Computed values

When In3Pd2 (P-3m1) (+2% uniaxial deformation along [11-20]) is calculated with r2SCAN meta-GGA, the calculated E_gap is 0.0 eV.

We ran HSE06 hybrid DFT on HfTi3C2N2 (Cmmm) and found that its calculated E_gap is 0.0 eV.

We ran r2SCAN meta-GGA on InGa2AsSb2 (Imm2) (+4.5% uniaxial deformation along [001], cell otherwise fixed) and found that its calculated E_gap is 0.0 eV.

When In2La (Fd-3m) is calculated with optB88-vdW, the calculated E_gap is 0.0 eV.